{"formula": "MoH₂Cl₂ + H₂ → MoH₃Cl + HCl (gas-phase protonolysis)", "xc": "CCSD(T)//ωB97X-D3(BJ)", "remark": "the same calculation in ωB97M-V missed its lab check on transition metals' reaction enthalpies", "reaction enthalpy at 298 K [kJ/mol]": 143.3}
{"formula": "silicon", "case": "substitutional bismuth dopant next to fluorine in an interstitial position (Bi(Si)–Fᵢ), total magnetization (μB): 0 for q = +2, 1 for q = +1", "xc": "HISS", "remark": "one charge is never the lowest (negative U); the pair isn't bound at some charges", "mass-weighted displacement ΔQ between the charge states (+2/+1) [amu^½ Å]": 1.85, "largest displacement of an atom between the charge states (+2/+1) [Å]": 0.22}
{"formula": "the gas-phase dissociative ionization e⁻ + MoCpCl(CO) → MoCpCl + CO⁺ + 2 e⁻", "xc": "CCSD(T)//ωB97X-D3(BJ)", "remark": "not checked against measurements; some of this molecule's thresholds have a large triples correction", "thermochemical threshold energy at 0 K [eV]": 15.33}
{"formula": "V_Ga near the Al₂O₃/In₀.₅Ga₀.₅As(110) interface", "case": "distance into In₀.₅Ga₀.₅As from interface 1 of 1.0 Å, interface 1 being the upper (110) face of In₀.₅Ga₀.₅As against Al₂O₃, neighbours 3 As + 1 O", "xc": "TASK", "remark": "one site in one model; one charge is only metastable; includes a wider rearrangement of the stack; not converged with the cell's size; the same calculation in HSE06 missed its lab check", "transition level above valence band of In0.5Ga0.5As (0/-1) [eV]": -0.23, "transition level above valence band of In0.5Ga0.5As (-1/-3) [eV]": 0.89}